Computed values

| compound | system | functional | remark | permeation activation energy E_P (maximum along the most favorable pathway through the glass, measured from the free gas) [eV] | migration barrier from the lowest-energy site to the highest saddle point on the most favorable path through the glass [eV] |
|---|---|---|---|---|---|
| SiO₂ (amorphous) | one H2O molecule, one amorphous cell, at its Si8O8 ring bottleneck, nearest atom 2.16 Å from the center in the gas-free matrix, minimum penetrant–matrix distance H–O 2.00 Å | PBE0-D3(BJ) on r2SCAN+rVV10 geometries | the same calculation in r2SCAN+rVV10 missed its lab check on average over such films; a learned potential made the glass | 0.21 | 0.65 |
| carbon-doped oxide (SiCOH) with two CH3 for every three Si (amorphous Si₂₇C₁₈O₄₅H₅₄ model) | one N2 molecule, one amorphous cell, at the diffusion path's bottleneck, nearest atom 1.8 Å from its center in the gas-free matrix, minimum penetrant–matrix distance N–H 2.45 Å | PBE0-D3(BJ) on r2SCAN+rVV10 geometries | not checked against measurements; the glass is a bond-switching model; the gas only turns or shifts at the saddle; the top is approximate, as no saddle converged | 0.17 | 0.39 |